compound & system & functional & remark & 0/-1 transition energy above the valence-band top of single-layer WSe$_{2}$ [eV] \\
\hline
Se vacancy with added NH near the interface of amorphous HfO2 on monolayer WSe2 & d = 1.6 Å from interface 1 into ML WSe$_{2}$ & HSE06+D3(BJ) & one site in one model; one charge is only metastable; this method missed its lab check & 1.93 \\